First-principles data

The (001) face of monoclinic Y5Ta2O12 (C2/m) was studied in DFT (r2SCAN), where its surface energy equals 1.24 J/m2.

The (111) face of orthorhombic Cs3CaSn2Br9 (Pnma) was studied in r²SCAN+rVV10, where its surface energy equals 0.26 J/m2.

Within hybrid DFT (HSE06), AgAl5Te2Se6 (P2) is found to have a theoretical band gap of 2.16 eV.

The (152) face of orthorhombic Sc5Hf2Ta3Os10 (Immm) was studied in DFT (r2SCAN), where its work function equals 4.45 eV.

tetragonal Ni11CuIn2AlTe2 (I4mm) was studied in r²SCAN, for its lowest face, where its surface energy equals 0.19 J/m² and its work function equals 4.27 eV.

PbSiTeO6 (P312) was studied in DFT (r2SCAN), where its volume equals 13.1 Å³/atom.

Within r²SCAN+rVV10, monoclinic Cu2ZnSnTe3Se (Cm) is found to have a density of 5.99 g/cm³, an energy above competing phases of 42 meV/atom, a cohesive energy of 3.24 eV/atom and a states at Fermi level of 0.02 per eV per atom.

The (110) face of orthorhombic SnSiO4 (Cmcm) was studied in DFT (PBEsol), where its surface energy equals 1.09 J/m2.